formula, system, theory, remark, result
an O vacancy near the interface of HfO2/SiO2 on Si(110), "0.5 Å into the amorphous SiO2 from interface 1, the upper (110) face of Si against SiO2, total charge 0, reaction: Si-Si + H2O → Si-OH + H-Si", HISS, "one path at one site in one model; more than one step, with one saddle converged; not checked against measurements", saddle-point energy relative to the neutral site and H₂O at infinite separation 3.39 eV
gas-phase dissociative electron attachment e⁻ + TeCl(OtBu) → Te(OtBu)⁻ + Cl, -, CCSD(T)//ωB97X-D3(BJ), not checked against measurements, thermodynamic threshold energy at 0 K 0.86 eV
an O vacancy near the interface of Al2O3 on In0.5Ga0.5As(110), "0.3 Å into the amorphous Al2O3 from interface 1, the upper (110) face of In0.5Ga0.5As against Al2O3, at a site bonded to 2 Al + 1 Ga, Fermi level at the VBM of In0.5Ga0.5As, against O2 molecules", HISS, one site in one model; includes a wider rearrangement of the stack; the carrier is trapped on other atoms nearby; not converged with the cell's size; not checked against measurements, ΔH_f (q = +1) 4.05 eV
surface reaction BH₃_ads → BH₂_ads + H_ads on Mo(321) with 3.0 × 10¹⁴ cm⁻² of preadsorbed (CH₃)₃CN, 1.67 nm² of surface per periodic cell, rev-vdW-DF2, this method missed its lab check on clean surfaces' barriers; the layer has a lower arrangement that the search missed; counts from the reactant's rearranged layer; the search may have missed a lower arrangement of the layer; any barrier to entering the layer is left out, "transition-state level on the energy profile, with the gas-phase reactant as zero -3.11 eV"